Calculated properties

Formula; Space group; Case; measured; Method; Result
CrF2; P2_1/c; -; ordered moment 3.96 μB (distorted rutile, for Cr); DFT-HSE06; "maximum magnetic moment on an individual atom 3.13 μ_B; saturation magnetisation μ_0M_s 0.00 T; lowest energy among non-FM spin configurations, referenced to FM -4 meV per magnetic atom"
Li2Ca6Sc4O11; R-3m; wavelength: 555, thickness: 200; -; PBEsol, from the optical spectrum; free-carrier plasma frequency ω_p 2.60 eV